Computed values

With r2SCAN meta-GGA, we obtain for KZr2S2 (R-3m) (non-spin-polarized) a cell volume per atom of 23.1 A^3/atom. With r2SCAN meta-GGA, we obtain for a (110) slab of Li2MgIr (F-43m) a surface energy γ of 1.08 J m-2. Calculations on KAsF6 (R-3) with HSE06 hybrid DFT yield a calculated band gap Eg of 8.15 eV. Calculations on SnO(SO4) (C2/c) with HSE06 hybrid DFT yield a calculated Eg^dir of 4.97 eV. Calculations on rhombohedral YOCl with r²SCAN+rVV10 yield a total magnetic moment per atom of 0.00 μB/atom. With r2SCAN meta-GGA, we obtain for W2CO2 (P-6m2) a total magnetic moment per atom of 0.00 μB/atom. With r2SCAN meta-GGA, we obtain for a (001) slab of BaLaPt2 (Pmmn) a surface energy γ of 0.30 J m-2. With r²SCAN+rVV10, we obtain for PbThSe3 (Pnma) a density of 8.03 g/cm^3, an energy relative to competing phases of 53 meV per atom and a cohesive energy of 4.95 eV/atom. Calculations on AgCdInS3 (Cc) with r2SCAN meta-GGA yield a heat of formation of -0.64 eV/atom. With GGA-PBEsol, we obtain for C15 GdPt2 an energy to promote an f electron to empty band states (Hubbard-I limit) of 7.9 eV. With LDA, we obtain for B in Si(001) under −1% strain exposed to I at Δμ_I = −0.25 eV a clearing threshold in Δμ of -1.17 eV, an average surface stress σs of -0.0560 N/m, a distance to the nearest phase boundary of 0.89 eV and a segregation energy ΔE_seg of 0.187 eV. Calculations on a (10-10) slab of Co2Ni4Ge3 (P63/mcm) with RPBE yield a H adsorption energy (RPBE) of -0.47 eV, a CH3 adsorption energy using the revised PBE functional of Hammer, Hansen and Nørskov of 0.90 eV and a RPBE-calculated ΔE_ads(H) − ΔE_ads(CH3) of -1.37 eV.